DFT results

According to PET-MAD (a learned potential), the O/Pd(111) system at an applied strain of -4.5% has an O chemisorption energy at 1/4 ML of -1.93 eV, a differential Ead of O (θ from 1/4 to 1/2 ML) of -1.13 eV, a differential O adsorption energy from 1/2 to 1 ML of 0.534 eV and an ω⊥ of adsorbed O at θ = 1/4 ML of 498 cm⁻¹.
At the LDA (SIESTA, on a learned potential's structure, basis: double-ζ polarised) level, a Σ11(113) grain boundary in copper with sulfur replacing the host atom at the most spacious site shows a grain boundary specific resistivity of 1.004 fΩ m².
At the PET-MAD (a learned potential) level, H hopping along GeH(for O)-Si⁴⁺-O in amorphous SiO2, model E (around 120: Si-O-Si 150° and 153°) shows a formation energy referenced to the atom in crystalline Si of -1.80 eV and an activation energy for migration of 1.83 eV.
According to r2SCAN (VASP, relaxed), S for Ge in the film (site 2, with 3 Ti, 2 Ge and 1 Si as neighbours) at a contact of amorphous Ti0.50(Si,Ge)0.50 on Si0.5Ge0.5, sample 23 has a segregation energy with respect to a bulk site of -2.34 eV, an electron Schottky barrier shift ΔφBn of 0.0285 eV and a volume expansion caused by the dopant of -6.12 Å3.
At the r²SCAN level, B for Ge in the film (site 5, with 2 Ti, 2 Ge and 2 Si as neighbours) at a contact of amorphous Ti0.50(Si,Ge)0.50 on Si0.5Ge0.5, wide sample 9 shows a volume expansion caused by the dopant of -11.9 Å3, a residual energy (dopant removed) of 0.0012 eV and an unsigned residual change in volume following dopant removal of 0.022 Å3.
At the kinetic Monte Carlo on PET-MAD (a learned potential) level, O_ads on Rh(111) (O2 dose 100 L, dosing temperature 300 K) shows a coverage of adsorbed oxygen of 0.70 ML.
At the HSE06 level, the C hop NH (O site) → Si⁴⁺ → O at SiO2/Si(001) (model A, around site 28, Si-O-Si = 148° and 148°) shows a net energy change on hopping of 0.945 eV and an activation energy for migration of 2.77 eV.
According to a tunnelling model on HSE06+SOC, the Al-doped a-Ti0.50Si0.50/Si contact (sample 6, dopant on Si site 5 in the film, coordination 6 Ti + 2 Si) has a log10(ρc [Ω·cm²]) of -8.29.